| crystal | symmetry | case | theory | ²⁷Al quadrupolar coupling constant [MHz] | EFG asymmetry (Vxx − Vyy)/Vzz | atomic spin population (Voronoi partitioning) [electrons] | net p-electron spin within the atom's projector augmented-wave sphere [electrons] |
|---|---|---|---|---|---|---|---|
| wurtzite AlN | P63mc | Cr on Al's site, charge +2, spin 1/2, about Cs symmetry, nucleus: Al with 4 N at 1.87 to 1.98 Å, 3.12 Å from the atom with the most spin | DFT-HSE06 | 9.32 | 0.20 | 0.001 | -0.001 |